Sn3Te2Cl2 in #12
functional: r2SCAN+rVV10
effective mass mn* for electrons 2° away from the c axis: 0.11 m₀
me* along b: 0.18 m₀
effective mass of conduction electrons along a direction inclined 2° to the reciprocal lattice vector a*: 0.31 m₀

Sc2(CN2)3 in C2/m
functional: r²SCAN
effective mass mn* for electrons 2° away from the c axis: 0.34 m₀
me* along b: 2.7 m₀
effective mass of conduction electrons along a direction inclined 2° to the reciprocal lattice vector a*: 18 m₀